Simulation summary

According to r²SCAN+rVV10, the etch step (*Si)2(*SiH)Si(NH2) + HF(g) → (*Si)2SiF(NH2) + *SiH2 (HF breaking the Si-Si dimer bond) on Si(100)-(2×1):H with one H per dimer atom (computational cell spanning 1.18 nm² in the surface plane) has a change in outward dipole moment per cell from the initial surface to the transition state of -0.15 e Å, a Hirshfeld charge of the reacting F in the TS of -0.17 e, a Hirshfeld charge of the reacting H in the TS of 0.04 e and a change in surface-normal dipole per cell with products adsorbed vs. the pre-reaction surface (outward positive) of -0.11 e Å. At the r²SCAN+rVV10 level, the etch step (*N)2(*NH)SiF + HF(g) → (*N)2SiF2···*NH2 (HF adding across the Si-N back bond (to *NH); biaxially strained by +4%) on (0001) surface of β-Si3N4 terminated by NH2 (6.0 nm⁻²) and NH (6.0 nm⁻²) (computational cell spanning 1.62 nm² in the surface plane) shows a change in surface-normal dipole per cell with products adsorbed vs. the pre-reaction surface (outward positive) of -0.15 e Å.